* Ag3AuCu (C2/c, no. 15): r2SCAN (remark: doubtful: the k-mesh, or the interpolation on it, may be too coarse) density of states within about 0.4 eV of the Fermi level 0.257 states/eV per atom
* (110) PRbS3 surface (Immm, no. 71), d_slab = 21.4 Å: LDA ionization potential 5.3 eV